DFT-HSE06 gives C10H10ClNO3 (P2_1) a calculated energy gap of 4.5 eV.

DFT-HSE06 gives K2SrGeO4 (I-4) a calculated energy gap of 4.7 eV.

DFT-HSE06 gives C20H28N8Na2NiO6 (P-1) a calculated energy gap of 4.3 eV.

DFT-HSE06 predicts that Fr6NiSi2O8 (P-1) has a calculated energy gap of 3.5 eV.